Computed values

We ran HSE06 on interstitial Li in Si2CN4 (space group Aea2) (remark: this charge state isn't settled) and found that its distance between Li and its nearest neighbor N in the -1 charge state is 1.91 Å and its distance between Li and its nearest neighbor N in the -3 charge state is 2.09 Å.
When a shorted capacitor of tetragonal (P4mm) BaTiO3 (001) between Ru-ended RuAl(001) electrodes (16 cation planes thick, ending in TiO2 below and BaO above, CsCl-type RuAl strained to fit the film, abrupt single-domain model, polarized away from the top interface) is calculated with r²SCAN+rVV10 (remark: not checked against measurements; the electrode is strained by up to 5.9%; carriers spilled into the film in r2SCAN+rVV10, so barriers and fields reflect a pinned band edge, not the interface), the OOP polarization at E = 0 for the atomic configuration at the center of the film is 33.2 μC cm⁻² and the electric displacement field at the center of the film is 33.3 μC cm⁻².
When BaPtSb (space group P-6m2, No. 187) (r²SCAN geometry) is calculated with r²SCAN+SOC + Boltzmann transport with a constant mean free path (remark: not checked against measurements; without dispersion, so weakly bound layers or chains may lie too far apart), the [ρ(B) − ρ(0)]/ρ(0) (orbital, B ⊥ J, mean of three axes, Bλ = 100 T nm) is 0.24 %, the [ρ(B) − ρ(0)]/ρ(0) (orbital, B ⊥ J, mean of three axes, Bλ = 1000 T nm) is 9.6 %, the longitudinal orbital MR (three-axis average, field × mean free path = 100 T nm) is 0.064 % and the longitudinal orbital MR (three-axis average, field × mean free path = 1000 T nm) is 1.9 %.
We ran r²SCAN+rVV10//PBE0-D3(BJ) on the gas-phase reaction Ni(dmap)2 → Ni(dmap)(CH3) + CH3N(CH3)CH2CHO (dmap: 1-dimethylamino-2-propoxide) (remark: not checked against measurements; a ground state's spin is unsure) and found that its enthalpy of reaction at 298 K is 253.0 kJ mol⁻¹.
We ran ωB97M-V/SMD//B3LYP-D4 on the second transition state in the aqueous cleavage of the Si-O bond of Si(CH(CH3)2)(OH)2-OSiH3 (a cluster model of a low-k film or a silane's monolayer) by F⁻ (3 further explicit waters, etchant at 1 mol/L, associative path; at this point: Si-O breaks) and found that its Wiberg bond order between the central Si and the leaving O is 0.24, its net atomic charge of the silicon centre from intrinsic atomic orbitals is 1.81 e and its IAO atomic charge on the departing O atom is -1.03 e.
When *CH2 → *CH + *H over Mo(111) is calculated with harmonic transition-state theory on optB88-vdW//rev-vdW-DF2 (remark: the same calculation in rev-vdW-DF2 missed its lab check on barriers), the log10(kf/s⁻¹) at 200 °C is 9.7, the log10(kf/s⁻¹) at 300 °C is 10.2, the log10(kf/s⁻¹) at 400 °C is 10.6 and the log10 kb (s⁻¹ per site, unit coverages) at 300 °C is 5.6.
When a Zn atom (bonded to 4 O; 3.65 Å from the defect) at interstitial H (charge +1; as a hydroxyl; nearest metals Zn at 2.2 Å, Zn at 2.4 Å, Ga at 2.4 Å, Zn at 2.5 Å and Zn at 2.5 Å) in amorphous In-Ga-Zn oxide (In:Ga:Zn = 1:3:2) is calculated with r2SCAN (remark: not checked against measurements; a learned potential made the glass; without the cell's charged background, about 0.2 eV higher per unit of positive charge; with the core hole its sign may differ), the initial-state contribution to the Zn 1s binding energy shift from the average over Zn atoms in the defect-free film is 0.11 eV and the defect-induced initial-state shift in the Zn 1s binding energy of the same atom is 0.16 eV.
We ran detailed balance with unit sticking on r²SCAN+rVV10//rev-vdW-DF2 on SiO adsorbed on Al-terminated RuAl(100) (remark: the same calculation in rev-vdW-DF2 missed its lab check on binding energies) and found that its common logarithm of the desorption rate coefficient k_des in s⁻¹ at 200 °C is -11.2, its common logarithm of the desorption rate coefficient k_des in s⁻¹ at 300 °C is -6.3 and its common logarithm of the desorption rate coefficient k_des in s⁻¹ at 400 °C is -3.0.
When a vacancy on an O site in a stack of amorphous HfO2 with TiN(001) electrodes on both sides (2.0 angstrom from the electrode's outer atomic plane at interface no. 1, bonding partners 2 Hf and 1 Ti, 8.6×10¹³ per square centimetre) is calculated with PBEsol (remark: one site in one model; only its sign was checked against measurements), the change in the barrier to electrons at the gate electrode (positive when the effective work function goes up) is -0.04 eV.
We ran HSE06 on ZnO (wurtzite), Li content 4.17% and Y content 4.17% of cation sites (zero pressure, one Zn44Li2Y2O48 SQS, single-domain state) (remark: not checked against measurements) and found that its piezoelectric stress constant e33 is 1.38 C/m², its piezoelectric stress constant e31 is -0.60 C/m², its piezoelectric stress constant e15 is -0.43 C/m² and its effective thin-film piezoelectric coefficient e31,f is -1.34 C/m².
When an O atom (bonded to 3 In and 1 Zn; 3.00 Å from the defect) at interstitial H (charge -1; as H on metal; nearest metals Zn at 1.7 Å, In at 1.9 Å, Zn at 2.5 Å, Ga at 3.0 Å and In at 3.1 Å) in amorphous In-Ga-Zn-O (In:Ga:Zn = 3:1:1) is calculated with r2SCAN (remark: not checked against measurements; a learned potential made the glass; usually not the lowest form at this charge; without the cell's charged background, about 0.2 eV higher per unit of positive charge; with the core hole its sign may differ), the initial-state contribution to the O 1s binding energy shift from the average over O atoms in the defect-free film is 0.00 eV and the defect-induced initial-state shift in the O 1s binding energy of the same atom is -0.21 eV.
When a freestanding ZrO2 membrane with (001) faces and 8 cation layers, derived from the polar oIII polymorph (Pca2_1) (polar axis along c, 2 H2O adsorbed on each surface and 1 H⁺ transferred from the positive to the negative surface per 27 Å² cell) is calculated with r²SCAN+rVV10 (remark: not checked against measurements), the average bond length of 3-fold coordinated O at the negative polar surface is 2.11 Å, the mean Bader charge qB of oxygen with 3 cation neighbours at the negatively polarised face is -1.32 e, the average bond length of 4-fold coordinated O at the negative polar surface is 2.20 Å, the mean Bader charge qB of oxygen with 4 cation neighbours at the negatively polarised face is -1.35 e, the average M–OH bond length for OH attached to 1 metal center at the P− surface is 2.16 Å and the mean Bader charge on OH bonded to 1 cation at the negative polar face is -0.70 e.
We ran CCSD(T) with measured sublimation enthalpies and rev-vdW-DF2's formation energy of the solid on the reaction Ta(CH3O)5(g) + 2 SiH2I2(g) → TaSi2(s) + 5 CO(g) + 15/2 H2(g) + 4 HI(g) and found that its enthalpy of reaction at 298 K is 9.34 eV.
We ran r2SCAN on an O atom (bonded to 1 In, 1 Ga and 1 Zn; 3.55 Å from the defect) at an O vacancy (charge 0; the missing O was bonded to 1 In, 2 Ga and 1 Zn; nearest metals In at 1.2 Å, Ga at 1.7 Å, Ga at 2.3 Å, Zn at 2.6 Å and In at 3.6 Å) in a-InGaZnO4 (cooling rate 270 K/ps) (remark: not checked against measurements; a learned potential made the glass; with the core hole its sign may differ) and found that its initial-state contribution to the O 1s binding energy shift from the average over O atoms in the defect-free film is 0.14 eV and its defect-induced initial-state shift in the O 1s binding energy of the same atom is 0.34 eV.
We ran r2SCAN on amorphous indium zinc oxide (5:1 In:Zn) with one O replaced by N (on a threefold O site with Zn (1.86, 1.98 Å) and In (2.04 Å) neighbors in the defect-free host, Fermi energy at the conduction band edge, with respect to ½N2 and ½O2) (remark: a learned potential made the glass; not checked against measurements, and a related check on crystals missed; a single hole may be bound too weakly; one site in one model) and found that its formation energy in charge state 0 is 4.29 eV.
When the aqueous oxidation of the Si-Si bond of Si(SiH3)(CH3)(OH)-SiH3 (a cluster model of silicon with carbon) by HO2⁻ (3 extra explicit H2O, [etchant] = 1 M, multistep oxidation pathway) is calculated with PBE0-D3(BJ)/SMD//B3LYP-D4 (remark: this method missed its lab check), the Gibbs free energy of activation ΔG‡ at 25 °C for the greatest climb from the reactants or any previously reached minimum is 48.1 kJ mol⁻¹ and the decadic logarithm of the Eyring–Polanyi rate per bond in s⁻¹ at 25 °C with etchant at 1 mol dm⁻³ is 4.4.